First-principles data

amorphous form of InGaZnO4, Ga atom (bonded to 4 O; 3.41 Å from the defect) at an O vacancy holding two H (charge 0; as two H on metals; the missing O was bonded to 2 Ga and 1 Zn; nearest metals Ga at 1.7 Å, Ga at 1.9 Å, Zn at 2.0 Å, Zn at 3.8 Å and In at 3.9 Å) by HSE06 on r2SCAN geometries (remark: such values missed their lab check; a learned potential made the glass) -> NQCC C_Q for Ga-71 12.9 MHz
anatase TiO2 (I4_1/amd), interstitial Pd (Pd_{i}), atoms exchanged with reservoirs of the pure elements by HSE06 (remark: a lower state may be missing; a hybrid suits this metal reservoir poorly; not checked against measurements) -> E_form (E_F at midgap) 0.07 eV, equilibrium charge state for a mid-gap Fermi level 2 e, E_form at the VBM (q = +4) -6.41 eV, E_form at the VBM (q = +2) -3.61 eV, E_form at the VBM (q = +1) -0.52 eV, E_form at the VBM (q = 0) 3.07 eV
fcc Cu(111)/HfN(001)/fcc Cu(111) junction with 4 atomic layers of rock-salt HfN, bottom → top, 15:8:15 in-plane cells, strain ε_max = 1.8%, 0° between close-packed rows, aligned leads by r2SCAN (remark: this method missed its lab check; an idealized interface) -> adhesion energy between the HfN and the upper Cu 1.97 J/m2
TiN(001)/a-HfO2/TiN(001) MIM structure with 5.2 added oxygen atoms per nm², added Cl atom (bonded to 4 Ti at 2.40 to 2.55 Å and 1 Hf at 2.90 Å; in the electrode's outer plane) at Cl on N's site (in the electrode's outer plane) in a stack by LAK ΔSCF on r2SCAN geometries (remark: atoms' shifts narrowly missed their lab check; one small model of the interface; the stack has a lower, rebuilt form; includes a wider rearrangement of the stack; atoms move off their sites; the oxide's binding energies are probably too high) -> chlorine 2p3/2 photoelectron binding energy E_b below the Fermi level, calibrated to one experimental reference line 200.26 eV
zinc-blende AlAs (F-43m), interstitial N (N_{i}) by r2SCAN with HSE06 band edges (remark: a lower state may be missing; such peaks were too low in GaN) -> emission peak energy for radiative hole capture in charge state -1 0.77 eV
gas-phase dissociative ionization e⁻ + TaCl4(OiPr) → TaCl4⁺ + OiPr + 2 e⁻ by PBE0-D3(BJ)//ωB97X-D3(BJ) (remark: not checked against measurements) -> reaction threshold energy from thermochemistry at 0 K 11.23 eV
amorphous As2Se3 network, reaction As-As + H2O → As-OH + H-As of one molecule with one As-As bond, at one 2.55 Å bond picked as typical, with the attacked As bonded to 2 Se and 1 As, and the leaving As to 2 Se and 1 As at angles of 101° and 103° to the bond by r2SCAN+rVV10 (remark: a learned potential made the glass; the attacked bond doesn't fully break) -> zero-point correction to E_TS, with the free gas and the empty glass as reference -0.07 eV, ZPVE contribution to the reaction energy ΔE_r (w.r.t. the gas-phase reactant and guest-free glass) -0.02 eV
c-Si, Zn-Li pair (Zn_{Si}–Li_{i}), charge -1, atom: Zn with 4 Si at 2.30 to 2.40 Å and 1 Li at 2.33 Å, part of the defect by PBEsol ΔSCF on r2SCAN geometries (remark: such values missed their lab check, which had only other elements; one k-point can split like atoms by about 0.3 eV) -> Zn 2p binding energy minus that of zinc substituting for silicon in charge state -2 0.53 eV
gas-phase reaction Bi(NEtMe)3 + NH3 → Bi(NH2)(NEtMe)2 + HNEtMe by transition-state theory on r2SCAN-D4//PBE0-D3(BJ) (remark: not checked against measurements; the barrier from the reactants' complex may be much higher) -> lg(k′/s⁻¹) at 200 °C and 100 Pa coreactant partial pressure, pseudo-first-order -2.8, lg(k′/s⁻¹) at 300 °C and 100 Pa coreactant partial pressure, pseudo-first-order -1.9, lg(k′/s⁻¹) at 400 °C and 100 Pa coreactant partial pressure, pseudo-first-order -1.2
pair of neutral Se and Rb atoms in vacuum, lowest electronic state found, relative to the separated-atom limit by scalar-relativistic PBE0 (remark: not checked against measurements) -> interatomic potential energy U(r) at r = 0.7 Å 629.9 eV, interatomic potential energy U(r) at r = 0.8 Å 383.4 eV, interatomic potential energy U(r) at r = 0.9 Å 247.3 eV, interatomic potential energy U(r) at r = 1 Å 164.8 eV, interatomic potential energy U(r) at r = 1.1 Å 111.1 eV, interatomic potential energy U(r) at r = 1.2 Å 74.76 eV
monoclinic HfO2 (P2_1/c), Si-O pair (Si_{Hf}–O_{i}), charge 0, at a 4-fold site of O, C1 symmetry, local vibrational mode: the 2nd highest of 2, mainly a stretch of O-Si by r2SCAN (remark: its lab check passed, but had no case like this; may lie within the host's longitudinal optical band) -> isotopic shift Δν in the harmonic approximation (³⁰Si relative to ²⁸Si at the Si atom of the defect) -4.5 1/cm
gas-phase DEA reaction TeO2 + e⁻ → TeO + O⁻ by CCSD(T)//ωB97X-D3(BJ) (remark: not checked against measurements) -> reaction threshold energy from thermochemistry at 0 K 2.52 eV
NH2NH(ads) → NH2(ads) + NH(ads) on Ru(10-15) by optB88-vdW//rev-vdW-DF2 (remark: the same calculation in rev-vdW-DF2 missed its lab check) -> barrier height from the adsorbed reactant to the transition state 0.55 eV
(10-15) twin boundary in WC-type TaN by r2SCAN (remark: not checked against measurements) -> separation work 4.68 J/m2
amorphous Al2O3 with 7.2 OH per nm², reaction O-H* + MoO2Cl2 → O-MoO2Cl* + HCl at a full inhibitor layer of butyltrihydroxysilane (bound by Si(nBu)(OH)3 + OH* → SiC4H11O3* + H2O; 3.6 per nm²), less one molecule per cell,, 1.11 nm² cell by rev-vdW-DF2//r2SCAN+rVV10 (remark: not checked against measurements; one patch of a glass that a learned potential made; the separated products may be too high; the slab has a lower form) -> energy of the separated products relative to the separated reactants -0.29 eV
SrHfO3 (perovskite, 8 f.u.) with 1 Sc-for-Hf and 1 Ta-for-Hf substitutions, most stable configuration found, fully relaxed, P-1 symmetry, pseudocubic a ≤ b ≤ c by PBEsol (remark: not checked against measurements) -> a-axis length 4.056 angstrom, lattice constant b 4.059 angstrom, c 4.060 angstrom, V/f.u. 66.84 Å3, average inter-octahedral bond angle at the shared anions 157.3 deg, maximum lattice angle deviation from 90° 0.4 deg
P_Al substitutional defect at the Σ7 (321)[-111] symmetric tilt GB in RuAl (CsCl type), solute coverage of one atom per 1.00 nm² by r2SCAN (remark: not checked against measurements) -> lowest segregation energy, referenced to a substitutional site in bulk RuAl (negative values favour segregation) -0.58 eV
initially bare TiN(100), then modified (added Cl: 8.4 per nm²), recoil ejection of Cl from the surface, kick along the outward normal to the Cl atom, which has 1 Cl-Ti bond to the surface and is outermost, 0.71 nm² cell at 0 K by r2SCAN molecular dynamics (remark: not checked against measurements) -> threshold recoil energy 3.65 eV, ratio of threshold recoil energy to frozen-atom removal energy 1.02
the aqueous cleavage of the Ga-As bond of Ga(OH)2(H2O)-AsH2 (a cluster model of GaAs) by acid hydrolysis with H3O⁺, no further explicit waters, etchant at 1 mol/L, hydrolysis by LC-ωPBE-D3(BJ)/SMD//B3LYP-D4 (remark: this method missed its lab check; the metal has fewer neighbors than in many solids, so may react far more easily than its film; the metal may hold too few waters; with so few waters the separated reactants lie too high, so the etchant seems too reactive; ωB97M-V's barriers on metals are below measured ones) -> ΔG‡(25 °C, largest rise from reactants or any earlier minimum) 62.6 kJ mol⁻¹, per-bond log10 TST rate (rate in s⁻¹) for 1 M etchant at T = 25 °C 1.8
electron ionization of gaseous Mg(SiH3)2 with neutral loss of Mg(SiH3) to leave SiH3⁺ and 2 free electrons by B2GP-PLYP-D3(BJ)//ωB97X-D3(BJ) (remark: not checked against measurements) -> reaction threshold energy from thermochemistry at 0 K 10.45 eV
Hf0.5Zr0.5O2 (Pca2₁), σ = 0, Hf16Zr16O64 SQS (one configuration), homogeneous P reversal through Pbcm, O anions traversing the metal planes by r2SCAN+rVV10 -> mean distance moved by the anions relative to the cations 0.692 angstrom, path-averaged effective charge of an anion -2.03 e
the aqueous conversion of [Ba(OH)(H2O)7]⁺ (distorted dodecahedral, singlet) to [Ba(OH)(H2O)5]⁺ (octahedral, singlet), balanced by liquid water by ωB97M-V/SMD//B3LYP-D4 with no outer waters (remark: not checked against measurements) -> ΔG⦵ at 25 °C 5.0 kJ mol⁻¹
gaseous SiMe2(NH2)2, name: diaminodimethylsilane by ωB97X-D3(BJ) -> stockholder (Hirshfeld) charge on Si 0.43 e, charge per CH3 ligand (Hirshfeld) -0.10 e, Hirshfeld fragment charge of each amide (NH2) ligand -0.11 e
(Zn, Si)-codoped w-Al0.75Sc0.25N with Zn on 2.08% and Si on 2.08% of cation sites, stress-free, Al34Sc12SiZnN48 SQS supercell, one configuration by PBEsol (remark: not checked against measurements) -> cell length a 3.222 angstrom, lattice parameter c 5.006 angstrom
zinc-blende GaAs, interstitial O (O_{i}), N_defect = 1E+20 cm-3, zero defect charge by r2SCAN + T-matrix and Boltzmann transport (remark: this method missed its lab check; rough, as an atom is too loosely held to be harmonic; its structure depends on the supercell's size) -> average phonon-defect scattering rate at 0.5 THz 0.091 ns⁻¹, average phonon-defect scattering rate at 1 THz 0.62 ns⁻¹, average phonon-defect scattering rate at 1.5 THz 3.1 ns⁻¹, average phonon-defect scattering rate at 2 THz 35 ns⁻¹, average phonon-defect scattering rate at 3 THz 36 ns⁻¹, average phonon-defect scattering rate at 4 THz 6.0 ns⁻¹
five-coordinate site of α-AlF3(01-12), reaction Al(CH3)3* → Al vacancy + Al(CH3)3(g) at a top Al atom (originally bonded to 5 F), periodic surface cell, 1.92 nm² in area by ωB97M-V//r2SCAN+rVV10 (remark: not checked against measurements; a state may be metastable; includes a rearrangement of the surface) -> energy change on desorption of the etch product 2.29 eV
TiF2⁻ + NH3⁺ ion-pair channel of gas-phase TiF2(NH3) under electron impact by B2GP-PLYP-D3(BJ)//ωB97X-D3(BJ) (remark: not checked against measurements) -> reaction threshold energy from thermochemistry at 0 K 10.27 eV
amorphous InGaZnO_x (In/Ga/Zn molar ratio 3/1/2), Ga atom (bonded to 5 O at 1.90 to 2.14 Å), quenched structure 5, no defects by r2SCAN (remark: such values missed their lab check; a learned potential made the glass) -> NQCC C_Q for Ga-71 32.7 MHz, asymmetry parameter η of the electric field gradient tensor 0.18
fcc Rh(111)/C/fcc Rh(111) junction with 12.4 C atoms per nm², layers listed bottom-up, with close-packed rows aligned and the two leads in twin orientation by r2SCAN + Landauer transport (remark: this method missed its lab check on sharp joins of pure metals; an idealized interface; it has moments that may be an artifact; a lower structure may exist) -> resistance–area product (RA) 0.615 fΩ m², mean electron reflectivity 57.2 %, G/A (Landauer) 0.9296 ×10¹⁵ S/m²
rocksalt-structured Zn0.67Mg0.33O with substitutional Sr at a cation fraction of 8.33%, stress-free, Zn28Mg16Sr4O48 SQS supercell, one configuration by r2SCAN+rVV10 (remark: this method missed its lab check) -> energy relative to the wurtzite-type (B4) structure 36.7 meV per formula unit
elementary step SiHI2* → SiI2* + H* on the Si-terminated (011) surface of IrSi (axes b < a < c) by harmonic transition-state theory on RPBE//rev-vdW-DF2 -> log10 k_f(200 °C) in s⁻¹ 8.3, log10 k_f(300 °C) in s⁻¹ 9.1, log10 k_f(400 °C) in s⁻¹ 9.8, log₁₀(k_−1/s⁻¹), reverse step, per site with θ = 1 for each reacting adsorbate, T = 300 °C 6.4
Cl on S's site in free-standing monolayer 1T-ZrS2 by rev-vdW-DF2 (remark: depends on the cell's size; not checked against measurements) -> ΔH_f of the neutral defect from Cl2 gas and α-S -0.60 eV